DFT results

| Compound | Space group | System | Theory | Remark | Result |
|---|---|---|---|---|---|
| ZrCu2Cd | Fm-3m | - | r²SCAN + Boltzmann transport with electron-phonon scattering | this method missed its lab check | phonon-limited resistivity at 295 K 16.2 μΩ cm; electron mean free path at 295 K, as ρλ over the phonon-limited resistivity 9.75 nm |
| otherwise H-covered Si(001)-2×1 | - | reaction C2H5* → H* + C2H4(g) (β-hydride elimination; the group's β H atom goes to the Si atom that bore the alkyl) at the two atoms of one dimer (Si-C2H5 and Si-H), 2.36 nm² cell | r²SCAN+rVV10 | not checked against measurements | activation barrier 3.53 eV; reverse barrier (from the adsorbed products) 2.00 eV |
| neutral O atom interacting with a neutral Xe atom in vacuum | - | lowest-energy state found, classical scattering from the repulsive branch, as a function of c.m. collision energy | scalar-relativistic CCSD(T) | not checked against measurements | momentum-transfer cross section (at 100 eV) 3.20 Å²; momentum-transfer cross section (at 300 eV) 1.94 Å²; momentum-transfer cross section (at 1000 eV) 0.933 Å²; momentum-transfer cross section (at 3000 eV) 0.425 Å² |
| PbTaS2 | P63/mmc | r2SCAN structure | HSE06 hybrid DFT | - | product ρλ of resistivity and mean free path (constant mean free path, along a) 16.5 ×10⁻¹⁶ Ω m²; product ρλ of resistivity and mean free path (constant mean free path, along c) 47.9 ×10⁻¹⁶ Ω m²; product ρλ of resistivity and mean free path (constant mean free path, from the conductivity's mean over directions) 21.1 ×10⁻¹⁶ Ω m² |
| cubic indium oxide | - | pair made of In-site Ge and O-site C, charge +3, on the In site with 6 O at 2.13 to 2.23 Å, atom: O with 1 C at 1.30 Å and 1 In at 2.19 Å, 1.3 Å from the defect | PBEsol ΔSCF on r²SCAN geometries | such values missed their lab check | core-level O 1s binding-energy shift (relative to the perfect crystal) 3.63 eV |
| amorphous InGaZnO4 generated with a cooling rate of 3 K/ps | - | O atom (bonded to 1 In, 1 Ga and 1 Zn; 3.55 Å from the defect) at interstitial H (charge -1; as H on metal; nearest metals Zn at 1.6 Å, Zn at 1.8 Å, Ga at 3.0 Å, Zn at 3.4 Å and Zn at 3.4 Å) | LAK on r²SCAN geometries | such values missed their lab check; a learned potential made the glass; usually not the lowest form at this charge; includes a lasting rearrangement of the glass | quadrupole coupling C_Q of ¹⁷O 4.76 MHz |
| the asymmetric 71° grain boundary (0 -1 1)/(2 -3 1) in δ-Ni2Si | - | - | r2SCAN meta-GGA | not checked against measurements | grain boundary energy 0.61 J/m² |
| the gas-phase dissociative ionization e⁻ + BBr3(OMe2) → BBr3 + Me2O⁺ + 2 e⁻ | - | - | r²SCAN-D4//ωB97X-D3(BJ) | not checked against measurements | thermochemical threshold energy at 0 K 9.95 eV |